Within LDA against the same structure, 1T-MnO₂ (compare: structure) is found to have an energy in LDA above the lower structure in its try's report of 144 meV per atom. Within LDA against the same structure, KAuO₂ in No. 71 (compare: structure) is found to have an energy in LDA above the lower structure in its try's report of 22 meV per atom. AlPO₄ in No. 70 (compare: structure) was studied in LDA against the same structure, where its energy in LDA above the lower structure in its try's report equals 27 meV per atom. GdPtSn in No. 216 (compare: structure) was studied in LDA against the same structure, where its energy in LDA above the lower structure in its try's report equals 125 meV per atom. Zr₂N₂Te in No. 139 (compare: structure) was studied in LDA against the same structure, where its energy in LDA above the lower structure in its try's report equals 93 meV per atom. Within LDA against the same structure, CrBO₃ in No. 62 (compare: structure) is found to have an energy in LDA above the lower structure in its try's report of 53 meV per atom.